DFT results

Q: What does PW91 give for rock-salt aluminium nitride?
A: The hole mass (harmonic mean over directions) is 0.578 m_e.

Q: What does PBE+D3(BJ) give for Na2H3CO4F in P21/m (+1% biaxial strain in the (010) plane) (remark: doubtful)?
A: The hole mass (harmonic mean over directions) is 5.989 m_e.

Task: estimate the PBE result for C2HfSi in P3m1.
Answer: hole mass (harmonic mean over directions) 1.102 m_e

Q: What does r²SCAN give for HfO6SnSr2 in P4/mmm (at 5 GPa) (remark: doubtful)?
A: The hole mass (harmonic mean over directions) is 1.359 m_e.

Task: estimate the LDA result for ordered Ge0.2Si0.8C in R3m (+1.5% biaxial strain in the (0001) plane).
Answer: hole mass (harmonic mean over directions) 0.702 m_e

Task: estimate the r²SCAN result for cubic lead(II) titanate.
Answer: hole mass (harmonic mean over directions) 0.449 m_e

Q: What does PBE give for ordered W0.5Mo0.5SSe in P3m1?
A: The hole mass (harmonic mean over directions) is 0.806 m_e.

Task: estimate the r²SCAN result for AlO6Pb2Ta in Pmm2.
Answer: hole mass (harmonic mean over directions) 0.531 m_e

Q: What does LDA give for AlB5N6 in Amm2 (remark: doubtful)?
A: The hole mass (harmonic mean over directions) is 1.129 m_e.

Q: What does LDA give for AuI4Li in P21/c?
A: The hole mass (harmonic mean over directions) is 0.969 m_e.

Task: estimate the PBE result for ordered ZnS0.25Se0.5Te0.25 in Pmm2.
Answer: hole mass (harmonic mean over directions) 0.252 m_e

Q: What does r²SCAN give for titanium orthosilicate in P-6m2 (remark: doubtful)?
A: The hole mass (harmonic mean over directions) is 1.716 m_e.